Compound; Space group; Method; Result
Ca2MgRh4As3; P-4m2, #115; r2SCAN; "interband ε_2 at 0.5 eV 54; interband ε_2 at 0.75 eV 46; interband ε_2 at 1 eV 37; interband ε_2 at 1.25 eV 24; interband ε_2 at 1.5 eV 20; interband ε_2 at 2 eV 16"
Sc3RuZn8; P3m1, #156; r2SCAN; "interband ε_2 at 0.5 eV 82; interband ε_2 at 0.75 eV 59; interband ε_2 at 1 eV 30; interband ε_2 at 1.25 eV 30; interband ε_2 at 1.5 eV 24; interband ε_2 at 2 eV 20"
Y2ZnBi4; P-4m2, #115; r2SCAN+rVV10; "interband ε_2 at 3 eV 18; interband ε_2 at 5 eV 6.5"
CaRu4Ge6; I-42m, #121; r2SCAN; "interband ε_2 at 0.5 eV 66; interband ε_2 at 0.75 eV 24; interband ε_2 at 1 eV 16; interband ε_2 at 1.25 eV 15; interband ε_2 at 1.5 eV 16; interband ε_2 at 2 eV 14"
Ba2PtGa5; Cmcm, #63; r2SCAN; "interband ε_2 at 0.5 eV 91; interband ε_2 at 0.75 eV 52; interband ε_2 at 1 eV 41; interband ε_2 at 1.25 eV 29; interband ε_2 at 1.5 eV 25; interband ε_2 at 2 eV 18"
Sc2TiRh3; P4/mmm; r2SCAN; "interband ε_2 at 3 eV 13; interband ε_2 at 5 eV 13"
MgHfPd2Bi2; I-42d, #122; r2SCAN; "interband ε_2 at 0.5 eV 16; interband ε_2 at 0.75 eV 13; interband ε_2 at 1 eV 12; interband ε_2 at 1.25 eV 14; interband ε_2 at 1.5 eV 16; interband ε_2 at 2 eV 18"
Pt4Ge2Bi3; C2/m; r2SCAN; "interband ε_2 at 0.5 eV 86; interband ε_2 at 0.75 eV 57; interband ε_2 at 1 eV 38; interband ε_2 at 1.25 eV 37; interband ε_2 at 1.5 eV 34; interband ε_2 at 2 eV 26"
Mg3PtAg2; P-3m1, #164; r2SCAN; "interband ε_2 at 0.5 eV 85; interband ε_2 at 0.75 eV 33; interband ε_2 at 1 eV 29; interband ε_2 at 1.25 eV 14; interband ε_2 at 1.5 eV 9.5; interband ε_2 at 2 eV 11"
ZrCuIn; F-43m, #216; r2SCAN; "interband ε_2 at 0.5 eV 23; interband ε_2 at 0.75 eV 22; interband ε_2 at 1 eV 22; interband ε_2 at 1.25 eV 28; interband ε_2 at 1.5 eV 22; interband ε_2 at 2 eV 18"
SrRu2IrGa4; R-3m, #166; r2SCAN; "interband ε_2 at 0.5 eV 31; interband ε_2 at 0.75 eV 34; interband ε_2 at 1 eV 22; interband ε_2 at 1.25 eV 22; interband ε_2 at 1.5 eV 23; interband ε_2 at 2 eV 13"
FeCoNiAl; F-43m, #216; r2SCAN; "interband ε_2 at 3 eV 12; interband ε_2 at 5 eV 6.0"